crystal, symmetry, case, functional, remark, result
SrPdIn(001), Pnma, 12.7 Å thick layer, PET-OMat-S (machine-learned potential), -, surface formation energy 0.7 J m-2
Sc4InS2, Cmcm, "neutral In vacancy, 28-atom cell", r2SCAN meta-GGA, -, average DOS within approximately ±0.4 eV of the Fermi level 0.653 states/eV per atom
MgPd7Te2, I4/mmm, "neutral Te vacancy (V_Te), supercell of 30 atoms", r2SCAN meta-GGA, -, average outward breathing displacement of the defect's nearest neighbours -0.023 Å; max. displacement of host atoms 0.221 Å
Co3Ni2Cu3, R3m, -, r2SCAN meta-GGA, -, average DOS within approximately ±0.4 eV of the Fermi level 0.773 states/eV per atom; spin polarization around the Fermi energy -59.39 %; max. atomic spin moment m_s 1.940 Bohr magnetons
Zr3Pd2Zn, P4mm, "neutral Pd vacancy (13-fold site), 24-atom cell, from the pure elements", HSE06 hybrid DFT, doubtful: it includes the strain energy of another functional's geometry, defect formation energy 2.3 eV
RbLuO2(11-20), P63/mmc, 5.1 Å thick layer, HSE06 hybrid DFT, -, ⟨d_NN⟩ 2.273 Å; distance between the top and bottom atomic planes of the slab 4.886 Å; minimum distance between any two atoms 2.110 Å
ZrTi2Nb6, C2/m, "(010) surface, 4.6 Å film", r2SCAN meta-GGA, -, ⟨d_NN⟩ 2.626 Å; distance between the top and bottom atomic planes of the slab 2.637 Å; minimum distance between any two atoms 2.551 Å
Rb2NiCl5, I4mm, "(100) surface, 10.5 Å film", DFT-LDA, doubtful: it includes the strain energy of another functional's geometry, surface formation energy 0.2 J m-2